Calculated properties

crystal	system	theory	remark	result
wurtzite GaN co-doped with Ca (4.17% of cation sites) and Zr (4.17% of cation sites)	stress-free, single Ga₄₄Ca₂Zr₂N₄₈ special quasirandom structure, lowest-barrier path found without constraints for polarization reversal in 48 formula units	DFT-PBEsol	not checked against measurements	energy barrier for polarization reversal 100.9 meV per formula unit
wurtzite AlN co-doped with Ca (8.33% of cation sites) and Si (8.33% of cation sites)	(0001) layer, -1% biaxial strain, one quasi-random Al₄₀Ca₄Si₄N₄₈ structure, lowest polarization-inversion path found with no constraint on the path, 48 formula units	DFT-r2SCAN	not checked against measurements	energy barrier for polarization reversal 80.1 meV per formula unit
wurtzite-structure GaN with an overall cation-site Sc fraction of 41.7% and the dopants filling adjacent cation layers along c in turn	stress-free Ga₂₈Sc₂₀N₄₈ supercell, lowest-barrier unconstrained polarization reversal pathway found in 48 f.u.	DFT-r2SCAN	not checked against measurements	energy barrier for polarization reversal 68.0 meV per formula unit
polar orthorhombic (Pca21) Hf0.5Zr0.5O2 with La on 6.25% of the cation sites, Ge on 3.12% of the cation sites and compensating vacancies on 1.56% of the O sites	stress-free, one quasi-random Zr15Hf14La2GeO63 cell, uniform polarization reversal with the polar and spacer layers swapping roles	r2SCAN+rVV10	not checked against measurements; includes an atom's hop to another site	energy barrier for polarization reversal 32.8 meV per formula unit; total energy change on polarization reversal with the dopant configuration frozen -7.4 meV per formula unit; spontaneous polarization Ps (half the switched charge along c) 48.8 μC/cm²